Computed values

Compound  System  Theory  Remark  Si 2p3/2 XPS binding energy referred to the vacuum level of the surface before adsorption and calibrated to a single measured peak [eV]  XPS chemical shift of Si 2p3/2 from the substrate component [eV]
adsorbate-free Si(100) with buckled Si-Si dimers in a p(2×2) arrangement  surface Si atom (bonded to 3 Si, and to Si of the adsorbate; 0.3 Å below the adsorbate-free surface's top heavy atom) beside reacted SiF4 (split into F3Si (on Si) and F (on Si)), adsorbed at an areal density of 0.85/nm²  HSE06 ΔSCF on r2SCAN+rVV10 geometries  its lab check passed, but had no case like this; other products may be lower  104.61  0.31